DFT results

Within HISS, a neutral Ge-on-Zn antisite (4-fold site) in Sr2Zn3Ga4Ge (P-4m2) (30-atom cell) is found to have a density of states within about 0.4 eV of the Fermi energy of 0.244 states/eV per atom.